First-principles data

SrB2O4 (Pbcn), (010) surface, ending in 2 O over 2 B, from the bulk band edges | r2SCAN | electron affinity: 1.20 eV
Ca3MoO6 (R-3), (11-20) surface, ending in O (out of CaO2) over 2 Ca, from the bulk band edges | HSE06 | electron affinity: 1.79 eV
DySI(013) (Pmmn), I-terminated, with S and Dy beneath, from the bulk band edges | r2SCAN+rVV10 (remark: 4f levels left out) | electron affinity: 3.78 eV
SrRhTeO6 (P-31c), (0001) surface, ending in half a plane of Sr over 3 O, from the bulk band edges | HSE06 | electron affinity: 2.76 eV
CaBiCuS3 (P21/m), (100) surface, ending in Cu over S, from the bulk band edges | HSE06 | electron affinity: 3.14 eV
HfS2(0001) (R-3m), S-terminated, with Hf, S and S beneath, from the bulk band edges | r2SCAN+rVV10 | electron affinity: 5.27 eV
Gd3CuSiS7(11-20) (P63), Gd-terminated, with GdS beneath, from the bulk band edges | r2SCAN | electron affinity: 2.57 eV
Ba3Sc2WO9(01-11) (P-3m1), O-terminated, with Ba3O beneath, from the bulk band edges | r2SCAN | electron affinity: 0.92 eV
BaLa2Cr2TiO9(111) (Cmmm), terminated by O (out of LaCrO), with a half-occupied layer of O, BaTi (out of BaTiO) and 2 O beneath, from the bulk band edges | HSE06 | electron affinity: 1.91 eV
Gd4Zr3O12(111) (P-1), O-terminated, with O and O beneath, from the bulk band edges | r2SCAN | electron affinity: 1.95 eV
BaSn3O4(21-30) (P-62c), terminated by Sn (out of Sn2O2), with Sn, 2 O, Sn (out of BaSnO), 2 O, 2 Sn (out of Sn2O2), Sn and BaO beneath, from the bulk band edges | r2SCAN | electron affinity: 2.88 eV
alpha-MnC2O4·2H2O(20-1), terminated by 2 H, with O and MnC2O4 beneath, from the bulk band edges | HSE06 | electron affinity: 1.55 eV